Calculated properties

IrO2 (P42/mnm), F interstitial defect (F_i), most stable site, F next to 2 Ir and 6 O by r2SCAN => d_min(F-Ir) 1.95 Å, d_min(F-O) 2.12 Å, separation of the fluorine atom from the closest ideal F-neighboring oxygen lattice site 1.53 Å